When NiAlO(AsO4) in Pnma is calculated with r2SCAN+U, the maximum magnetic moment on an individual atom is 1.70 μB, the saturation magnetisation μ_0M_s is 0.00 T and the energy of the lowest non-ferromagnetic order relative to the ferromagnetic state is -2 meV per magnetic atom.
When CsRbTlAlS4 in C2 is calculated with HSE06, the computed energy gap is 3.04 eV.
We ran r2SCAN on W3FeRu2C in Fd-3m and found that its mean atomic volume is 13.1 A^3/atom.
When the hafnium cadmium aluminum nitride Hf8Cd2Al2N5 in P3m1 is calculated with r2SCAN, the formation energy from the elements is -1.24 eV atom⁻¹.
We ran PBEsol on LaOsAl2 in Cmcm and found that its formation energy from the elements is -0.42 eV atom⁻¹.
When Si(HPO4)2 in P1 is calculated with r2SCAN+rVV10, the mean atomic volume is 10.6 A^3/atom.
When trirutile magnesium antimonate is calculated with r2SCAN+rVV10, the modulus of elasticity in shear is 107 GPa and the E-modulus is 272 GPa.
When AlSiTe in R-3m is calculated with derived from HSE06, and from the study of doping limits (r2SCAN+rVV10, against HSE06's band edges), the separation of the n-type and p-type Fermi-level pinning energies is 1.75 eV.
We ran r2SCAN on intermetallic TiMoRe2 in Fm-3m and found that its total magnetic moment per atom is 0.00 Bohr magnetons per atom.
When substitutional In on the Sn site in tin iridium bromide SnIrBr5 in P21 is calculated with the study of a defect in DD-RSH-CAM (with r2SCAN+rVV10's lattice and size correction), the depth of the defect donor level below the conduction band edge (DD-RSH-CAM functional) is 3.27 eV, the acceptor charge transition level (CTL) of the defect above EV in DD-RSH-CAM is 1.65 eV and the DD-RSH-CAM energy separation between the deepest defect level and the nearer of the VBM and CBM is 1.65 eV.
We ran r2SCAN on intermetallic Sr2MgPt2 in Immm and found that its modulus of elasticity in shear is 30 GPa and its E-modulus is 77 GPa.
When MgIn2SiN4 in Pmn21 is calculated with an optimally tuned hybrid (PBE-based), the optimally tuned αSR is 22.8 % and the WF spread Ω for the orbital used to tune the hybrid is 1.51 Å².
When NiB32As32 in P-43m is calculated with r2SCAN, the total magnetic moment per atom is 0.00 Bohr magnetons per atom.
When Mg2Mn3O8 in R-3m is calculated with r2SCAN, the mass density is 4.04 g/cc, the energy relative to competing phases is 31 meV/atom and the cohesive energy (E_coh) is 5.08 eV atom⁻¹.
When the (1 0 0) face of ZnGaAl2SiN5 in P21 is calculated with r2SCAN, the surface formation energy is 2.17 J/m².
When the (0 1 0) face of scandium titanium nitride ScTi4N5 in Immm is calculated with r2SCAN (remark: on (010), O next to Sc, H to N and Sc), the dissociation barrier of adsorbed H2O (r2SCAN) is 0.18 eV and the r²SCAN transition state energy for dissociative chemisorption of H2O is -0.45 eV.